WC predicts that MgHgZn2Te2Se2 (space group C2, #5) (remark: doubtful: it includes the strain energy of another functional's geometry) has an enthalpy of mixing ΔH_mix from the I-42m end members MgHgZn2Se4 and MgHgZn2Te4 of 8.308 meV atom⁻¹.